{"compound": "trigonal Al4Te2SeS", "space_group": "P3m1", "system": "-0.8% equibiaxial strain in (0001)", "method": "PBE+D3(BJ)", "energy relative to the unstrained cell [meV/atom]": 1.120, "mean in-plane stress, positive in tension [GPa]": -0.814}
{"compound": "Y2ScInN4", "space_group": "R3m", "system": "+1.2% biaxial strain in the (11-20) plane", "method": "PET-MAD-S 1.6+D3(BJ) (machine-learned potential)", "energy relative to the unstrained cell [meV/atom]": 4.407, "mean in-plane stress, positive in tension [GPa]": 4.352}
{"compound": "monoclinic InGa3N2As2", "space_group": "Pm", "system": "+0.5% uniaxial strain parallel to [010]", "method": "MACE-MPA-0 (machine-learned potential)", "energy relative to the unstrained cell [meV/atom]": 0.111, "uniaxial stress, positive in tension [GPa]": 0.400}
{"compound": "NiAs-type MoN", "space_group": "P63/mmc", "system": "+4.5% shear strain between [11-20] and [0001]", "method": "PET-OMat-S (machine-learned potential)", "energy relative to the unstrained cell [meV/atom]": 17.73, "shear stress [GPa]": 12.35}
{"compound": "cubic SrF2", "space_group": "Fm-3m", "system": "-1.5% equibiaxial strain in (001)", "method": "LDA", "energy relative to the unstrained cell [meV/atom]": 3.238, "mean in-plane stress, positive in tension [GPa]": -2.315}
{"compound": "Y3AlO6", "space_group": "Cm", "system": "+2.4% biaxial strain in the (001) plane, other dimensions held", "method": "GGA-PBEsol", "energy relative to the unstrained cell [meV/atom]": 8.988, "mean in-plane stress, positive in tension [GPa]": 4.066}
{"compound": "Si3GeC2", "space_group": "Cc", "system": "+2.4% biaxial strain in the (001) plane", "method": "r²SCAN", "energy relative to the unstrained cell [meV/atom]": 18.76, "mean in-plane stress, positive in tension [GPa]": 9.077}
{"compound": "MgZn7O8", "space_group": "Cm", "system": "+1% uniaxial strain along [100]", "method": "rigid-ion Morse (force field)", "energy relative to the unstrained cell [meV/atom]": 0.349, "uniaxial stress, positive in tension [GPa]": 0.988}
{"compound": "GePtS2Se2", "space_group": "P3m1", "system": "+3% biaxial strain in the (0001) plane", "method": "PBE+D3(BJ)", "energy relative to the unstrained cell [meV/atom]": 16.52, "mean in-plane stress, positive in tension [GPa]": 4.383}
{"compound": "rhombohedral BiSbSe2Te", "space_group": "R3m", "system": "+2.4% equibiaxial strain in (0001)", "method": "PET-OMAD-S+D3(BJ) (machine-learned potential)", "energy relative to the unstrained cell [meV/atom]": 5.323, "mean in-plane stress, positive in tension [GPa]": 1.255}
{"compound": "monoclinic HfZr4NbN6", "space_group": "Cm", "system": "under biaxial strain of +3% in the (001) plane, other dimensions fixed", "method": "PET-MAD-S 1.6 (machine-learned potential)", "energy relative to the unstrained cell [meV/atom]": 33.57, "mean in-plane stress, positive in tension [GPa]": 14.14}
{"compound": "orthorhombic GdYGe2", "space_group": "Amm2", "system": "under biaxial strain of +1% in the (100) plane, other dimensions fixed", "method": "PET-OMat-S (machine-learned potential)", "energy relative to the unstrained cell [meV/atom]": 2.385, "mean in-plane stress, positive in tension [GPa]": 1.602}
{"compound": "monoclinic NiAl7", "space_group": "C2/m", "system": "-1.5% equibiaxial strain in (001)", "method": "EAM (force field)", "energy relative to the unstrained cell [meV/atom]": 3.042, "mean in-plane stress, positive in tension [GPa]": -2.214}
{"compound": "rhombohedral InGaO3", "space_group": "R3c", "system": "+0.8% equibiaxial strain in (0001)", "method": "r²SCAN", "energy relative to the unstrained cell [meV/atom]": 1.826, "mean in-plane stress, positive in tension [GPa]": 3.308}
{"compound": "rocksalt LiCl", "space_group": "Fm-3m", "system": "-1% equibiaxial strain in (001)", "method": "PET-MAD-S 1.6 (machine-learned potential)", "energy relative to the unstrained cell [meV/atom]": 0.751, "mean in-plane stress, positive in tension [GPa]": -0.729}
{"compound": "orthorhombic Si2CN4", "space_group": "Aea2", "system": "-1.2% equibiaxial strain in (001)", "method": "PET-MAD-S 1.6 (machine-learned potential)", "energy relative to the unstrained cell [meV/atom]": 4.404, "mean in-plane stress, positive in tension [GPa]": -4.241}